Simulation summary

crystal	symmetry	case	functional	remark	result
MoNi$_{7}$	P-6m2	ε$_{biax}$ = +1% in the (0001) plane	HSE12s	-	average DOS within approximately ±0.2 eV of the Fermi level 0.593 states/eV per atom; energy relative to the unstrained structure 2.756 meV per atom; average in-plane stress (tensile positive) 3.931 GPa
Hf6HgBi2	P-62m	-	hybrid DFT (HSE06)	-	atomic volume 22.7 Å3/atom
Ca5PdAg4	P4/mmm	-	DFT-PBEsol	-	lowest Γ-point phonon frequency excluding acoustic modes (imaginary reported as negative) 37.26 cm-1
Pb$_{4}$MgSe$_{2}$Te$_{3}$	I4mm	-	DFT (LDA)	-	calculated band gap 0.43 eV
YAl2BP4	Imm2	-	MACE-MPA-0 (machine-learned potential)	-	formation energy from the elements -0.26 eV per atom
Tl$_{2}$Ni$_{3}$Se$_{4}$	Fmmm	-	HSE12	-	calculated band gap 1.23 eV
Hf4NbN4	I4/m	-	DFT (r2SCAN)	-	cell parameter a 7.035 Å; lattice parameter c 4.537 Å; calculated density 12.76 g/cm^3; average nearest-neighbor distance 2.207 Å; smallest first-neighbour distance of hafnium 2.201 Å; d$_{max}$ from Hf to its first coordination shell 2.269 Å
IrHgS4	P2/m	-	DFT (r2SCAN)	-	average DOS within approximately ±0.2 eV of the Fermi level 0.444 states/eV per atom; G$_{H}$ 26.07 GPa; E$_{Hill}$ 68.68 GPa; ν (Hill average) 0.317; longitudinal wave velocity of the polycrystalline aggregate 3.646 km/s; polycrystalline shear wave velocity 1.886 km/s
strontium zirconium selenide	Pnma	-1% strain applied along the [001] axis	DFT (r2SCAN)	-	directionally averaged hole effective mass (harmonic mean) 0.383 mₑ; energy relative to the unstrained structure 0.508 meV per atom; longitudinal stress in uniaxial tension (+) or compression (−) -0.609 GPa
NbOBrI$_{2}$	C2/m	-	r2SCAN+D3(BJ)	-	calculated band gap 0.87 eV
LuSb2O4Cl	P4/mmm	-	DFT (r2SCAN)	-	atomic volume 15.3 Å3/atom
W$_{2}$MoCo$_{2}$Si$_{4}$	P3m1	-	TASK	-	average DOS within approximately ±0.2 eV of the Fermi level 0.278 states/eV per atom
Sr$_{2}$CdO$_{2}$I$_{2}$	C2/m	-	r2SCAN+rVV10	-	conduction-band effective mass 0.35 mₑ
C$_{4}$H$_{8}$N$_{2}$O$_{3}$	P2$_{1}$	under 3 GPa	MVS	-	calculated direct gap E$_{g}$,dir 5.118 eV
HfSnPtSe$_{6}$	P3m1	-	HSE06+D3(BJ)	-	calculated band gap 0.64 eV
W2TiS6	P-6m2	-	GFN1-xTB (tight binding)	doubtful: it relaxed to a cell whose proportions differ from the given one's by over 8%	atomic volume 17.3 Å3/atom
Ag$_{2}$SnBiTe$_{4}$	Cmmm	-	PET-MAD-S 1.6 (machine-learned potential)	-	ΔE vs. P2/m order 64.79 meV per atom
UReB$_{3}$	P6$_{3}$/mmc	+2.4% [11-20] uniaxial strain, lateral dimensions fixed	MACE-MPA-0 (machine-learned potential)	-	lowest Γ-point phonon frequency excluding acoustic modes (imaginary reported as negative) 102.6 cm-1
Mn$_{2}$C	I4/mcm	-	DFT-PBEsol	-	formation energy from the elements 0.07 eV per atom
CoNiW2P4	P-3m1	at 1.5 GPa	DFT (LDA)	-	calculated band gap 0.00 eV
Pb$_{3}$SiSe	Imma	-	SCAN	doubtful: it includes the strain energy of another functional's geometry	formation energy from the elements 0.15 eV per atom
GdZn$_{2}$Ge$_{2}$	I4/mmm	at the lattice parameters of GdCu$_{2}$Ge$_{2}$	DFT (r2SCAN)	-	average DOS within approximately ±0.2 eV of the Fermi level 0.322 states/eV per atom; spin polarisation of the electronic states near the Fermi level -17.40 %; largest local magnetic moment (spin contribution) 6.806 μ_B
Ag3Cu2NiSn2	R3m	at 4 GPa	DFT (r2SCAN)	-	average DOS within approximately ±0.2 eV of the Fermi level 0.306 states/eV per atom
Ba$_{6}$NiMn	P-31c	-	DFT (r2SCAN)	not the ground state	formation energy from the elements 0.16 eV per atom